First-principles data

Hg$_{2}$PBr (space group R3m), two-dimensional crystal, N = 3 layers
functional: DFT-LDA
cleavage energy: 0.25 J/m²

Ag$_{3}$Ca$_{3}$AsP$_{2}$ (space group P$\bar{6}$2m)
functional: r2SCAN+D3(BJ)
enthalpy of formation: -0.91 eV per atom

1T-PtSe$_{2}$ (space group P$\bar{3}$m1), two-dimensional crystal, 1 layer thick
functional: rev-vdW-DF2
ionization potential: 5.79 eV

NiCoSi$_{4}$ (space group P4/mmm), (101) slab, 9.2 Å thick film
functional: DFT (PBEsol)
density of electronic states g(E) within roughly 0.2 eV on either side of the Fermi level: 0.224 states/eV per atom